DFT results

r²SCAN+rVV10 predicts that a surface Si atom (bonded to 3 Si, and to I of the adsorbate; 1.5 Å below the adsorbate-free surface's top heavy atom) beside reacted SiH2I2 (split into FH2ISi (with F from the slab, with no bond to the surface) and I (on Si)) on F-terminated Si(100)-(2×1) (one F per dimer atom) (adsorbate coverage of 0.85 per nm²) (remark: other products may be lower) has a shortest Si–Si bond length of 2.35 angstrom, a longest Si–Si bond length of 2.41 angstrom and a surface–adsorbate Si–I bond length of 2.45 angstrom.